r²SCAN run on intermetallic ZrFe5Ga7 [C2] finished: unit cell dimension a = 9.926 Å, b = 8.545 Å, lattice constant c = 5.031 Å
WC run on intermetallic V2MoMn(110) slab [F-43m], 4.2 Å thin film finished: average DOS within approximately ±0.2 eV of the Fermi level = 1.208 states/eV per atom